Calculated properties

gas-phase reaction Ir2Cl6 → 2 IrCl3 by r2SCAN-D4//PBE0-D3(BJ) (remark: not checked against measurements; an entropy counts only the lowest spin's states; a ground state's spin is unsure) => dissociation enthalpy (T = 298 K) 234.8 kJ mol⁻¹